r2SCAN on HSE06 geometries run on α-aluminum oxide (space group R-3c, #167), vacancy–Ga defect pair (VO–GaAl), charge +1, spin 1/2, about C1 symmetry, nucleus: O with 3 Al at 1.86 to 1.97 Å and 1 Ga at 1.90 Å, 1.9 Å from the atom with the most spin (remark: this charge is never the stable one; the sign means little, as η is near 1) finished: ¹⁷O CQ = 2.61 MHz
r2SCAN on HSE06 geometries run on monoclinic ZrO2 (space group P21/c), Al on Zr's site next to Cl on O's site, charge +1, spin 1/2, on the O site with 3 Zr at a mean 2.09 Å, about C1 symmetry, nucleus: O with 4 Zr at 2.14 to 2.41 Å, 2.51 Å from the atom with the most spin (remark: this charge is never the stable one) finished: ¹⁷O CQ = -1.00 MHz, net spin within the atom's Voronoi cell = 0.032 electrons
DD-PBE0 on HSE06 geometries run on rutile titanium dioxide, Mo substituting for Ti (MoTi), charge 0, spin 1, about C2h symmetry, nucleus: O with 2 Ti at 1.89 to 1.95 Å and 1 Mo at 2.05 Å, 2.05 Å from the atom with the most spin, mean of 2 alike (remark: the sign means little, as η is near 1) finished: ¹⁷O CQ = 1.88 MHz
r2SCAN on HSE06 geometries run on zinc-blende indium phosphide, Si–O defect pair (SiIn–OP), charge +1, spin 1/2, about Cs symmetry, nucleus: O with 1 Si at 1.62 Å and 1 In at 2.27 Å, part of the defect, 3.2 Å from the atom with the most spin (remark: this charge is never the stable one) finished: ¹⁷O CQ = -4.53 MHz, net spin within the atom's Voronoi cell = 0.082 electrons
r2SCAN on HSE06 geometries run on β-gallium(III) oxide (space group C2/m, #12), vacancy–Sn defect pair (VGa–SnGa), charge 0, spin 1, on the Ga site with 4 O at a mean 1.84 Å and the Ga site with 4 O at a mean 1.84 Å, about C2h symmetry, nucleus: O with 4 Ga at 1.88 to 2.10 Å, 2.77 Å from the atom with the most spin, mean of 4 alike finished: ¹⁷O CQ = -2.17 MHz, net spin within the atom's Voronoi cell = 0.029 electrons
r2SCAN on HSE06 geometries run on monoclinic hafnia (space group P21/c, #14), Li–Sr defect pair (Li_i–Sr_Hf), charge 0, spin 1/2, about C1 symmetry, nucleus: O with 1 Li at 2.01 Å, 2 Hf at 2.02 to 2.10 Å, 1 O at 2.11 Å and 1 Sr at 2.46 Å, 2.11 Å from the atom with the most spin (remark: this charge is never the stable one) finished: ¹⁷O CQ = -6.07 MHz, net spin within the atom's Voronoi cell = 0.418 electrons
r2SCAN on HSE06 geometries run on zircon-type ZrSiO4, vacancy–La defect pair (VO–LaZr), charge 0, spin 1/2, about Cs symmetry, nucleus: O with 1 Si at 1.61 Å and 2 Zr at 2.22 to 2.26 Å, 1.61 Å from the atom with the most spin (remark: this charge is never the stable one) finished: ¹⁷O CQ = 3.26 MHz, net spin within the atom's Voronoi cell = 0.088 electrons
DD-PBE0 on HSE06 geometries run on HfZrO4 (space group Pc), Si on Hf's site next to W on Hf's site, polar orthorhombic phase, Hf and Zr in alternate (001) planes, charge -1, spin 3/2, about C1 symmetry, nucleus: O with 1 Zr at 2.09 Å, 1 W at 2.13 Å and 1 Hf at 2.14 Å, 2.13 Å from the atom with the most spin (remark: the sign means little, as η is near 1) finished: ¹⁷O CQ = -2.03 MHz
r2SCAN on HSE06 geometries run on hexagonal La2O3 (space group P-3m1), Si on La's site next to Sr on La's site, charge +1, spin 1/2, about C1 symmetry, nucleus: O with 4 La at 2.37 to 2.45 Å, 2.88 Å from the atom with the most spin (remark: a lower, rearranged state exists) finished: ¹⁷O CQ = -1.04 MHz, net spin within the atom's Voronoi cell = 0.048 electrons
r2SCAN on HSE06 geometries run on rutile tin dioxide (space group P42/mnm, #136), Ag substituting for Sn (AgSn), charge 0, spin 1/2, about C2h symmetry, nucleus: O with 2 Sn at 2.02 Å and 1 Ag at 2.17 Å, 2.17 Å from the atom with the most spin, mean of 2 alike finished: ¹⁷O CQ = 7.55 MHz, net spin within the atom's Voronoi cell = 0.228 electrons
DD-PBE0 on HSE06 geometries run on rutile germania (space group P42/mnm, #136), Pt substituting for Ge (PtGe), charge +1, spin 1/2, about D2h symmetry, nucleus: O with 1 Pt at 1.91 Å and 2 Ge at 1.92 Å, 1.91 Å from the atom with the most spin, mean of 2 alike (remark: the sign means little, as η is near 1) finished: ¹⁷O CQ = 5.89 MHz
r2SCAN on HSE06 geometries run on bixbyite indium(III) oxide, Ti–N defect pair (TiIn–NO), charge +3, spin 1/2, on the In site with 6 O at a mean 2.19 Å, about C1 symmetry, nucleus: O with 4 In at 2.09 to 2.30 Å, 3.24 Å from the atom with the most spin finished: ¹⁷O CQ = -1.76 MHz, net spin within the atom's Voronoi cell = 0.013 electrons
r2SCAN on HSE06 geometries run on wurtzite ZnO (space group P63mc), Na on Zn's site next to S on O's site, charge 0, spin 1/2, about C3v symmetry, nucleus: O with 4 Zn at 1.96 to 1.98 Å, 3.21 Å from the atom with the most spin, mean of 3 alike (remark: this charge is never the stable one; the sign means little, as η is near 1) finished: ¹⁷O CQ = -0.69 MHz
r2SCAN on HSE06 geometries run on alpha-quartz silica, Hf–Hf defect pair (HfSi–HfSi), charge -1, spin 1/2, about C1 symmetry, nucleus: O with 1 Si at 1.59 Å and 1 Hf at 1.95 Å, 1.95 Å from the atom with the most spin finished: ¹⁷O CQ = -2.54 MHz, net spin within the atom's Voronoi cell = 0.019 electrons
HSE run on zircon-type hafnium silicate, Ti–N defect pair (TiHf–NO), charge 0, spin 1/2, about Cs symmetry, nucleus: O with 1 Si at 1.62 Å and 2 Hf at 2.11 to 2.26 Å, 2.84 Å from the atom with the most spin, mean of 2 alike (remark: the sign means little, as η is near 1) finished: ¹⁷O CQ = -2.77 MHz, ηQ = 0.98
r2SCAN on HSE06 geometries run on B1 magnesium oxide, Sc–Ga defect pair (ScMg–GaMg), charge +1, spin 1/2, about C2v symmetry, nucleus: O with 5 Mg at 2.07 to 2.13 Å and 1 Ga at 2.17 Å, 2.17 Å from the atom with the most spin, mean of 2 alike (remark: this charge is never the stable one) finished: ¹⁷O CQ = -1.27 MHz, net spin within the atom's Voronoi cell = 0.081 electrons